formula  case  theory  d(Cu-P) to the leaving ligand in the reactant [Å]  overall Wiberg-Mayer bond order between the leaving ligand and the rest of the complex  relaxed force constant of the breaking bond [N/m]  Bader charge of the leaving ligand in the reactant [e]  vertical electronic dissociation energy (unrelaxed fragments) [kJ mol⁻¹]
the gas-phase reaction Cu(acac)(PMe3) → Cu(acac) + PMe3  acac: acetylacetonato  PBE0-D3(BJ)  2.122  0.55  174  0.22  207